Computed values

DFT-HSE06 predicts that an O vacancy adjacent to F substituting for O (VO–FO) in cubic Y2O3 (space group Ia-3) (charge 0, spin 1/2, about C1 symmetry, nucleus: Y with 4 O at 2.22 to 2.35 Å and 1 F at 2.58 Å, with the most spin) (remark: hardly checked against measurements for such a metal; the orbital term is left out, and may be large; the isotropic part lacks core polarization) has a smallest-magnitude principal component of A(⁸⁹Y) of -30.7 MHz, an intermediate-magnitude principal value of the ⁸⁹Y hyperfine tensor of -38.0 MHz and an yttrium-89 principal hyperfine coupling of greatest magnitude of -47.7 MHz.